First-principles data

monoclinic Bi2Pd5 [C2/m] | r²SCAN | single-crystal elastic constant C11: 165 GPa | single-crystal elastic constant C12: 97.5 GPa | single-crystal elastic constant C13: 105 GPa | single-crystal elastic constant C22: 159 GPa | single-crystal elastic constant C23: 109 GPa | single-crystal elastic constant C33: 183 GPa
monoclinic SrGe2F6 [C2/c] | r²SCAN | single-crystal elastic constant C44: 9.9 GPa | single-crystal elastic constant C55: 9.6 GPa | single-crystal elastic constant C66: 22.8 GPa | single-crystal elastic constant C15: 2.2 GPa | single-crystal elastic constant C25: -3.5 GPa | single-crystal elastic constant C35: 6.0 GPa
orthorhombic SiS [Cmc2_1] | r2SCAN+rVV10 | single-crystal elastic constant C44: 9.9 GPa | single-crystal elastic constant C55: 16.9 GPa | single-crystal elastic constant C66: 18.5 GPa
monoclinic Zr5Te8 [C2/m] | r2SCAN+rVV10 | single-crystal elastic constant C46: -6.9 GPa
monoclinic ScKH2As2O8 [C2/c] | r²SCAN | single-crystal elastic constant C46: 2.4 GPa
monoclinic Ti8CN2 [C2/m] | r²SCAN | single-crystal elastic constant C44: 79.9 GPa | single-crystal elastic constant C55: 74.8 GPa | single-crystal elastic constant C66: 77.4 GPa | single-crystal elastic constant C15: 23.2 GPa | single-crystal elastic constant C25: -12.4 GPa | single-crystal elastic constant C35: 9.4 GPa
Sr2Pd5Ga4 [Fmmm] | r²SCAN | single-crystal elastic constant C11: 157 GPa | single-crystal elastic constant C12: 57.0 GPa | single-crystal elastic constant C13: 80.1 GPa | single-crystal elastic constant C22: 97.3 GPa | single-crystal elastic constant C23: 71.1 GPa | single-crystal elastic constant C33: 153 GPa
monoclinic ZrSc2YAs4 [P2/m] | r²SCAN | single-crystal elastic constant C46: 20.2 GPa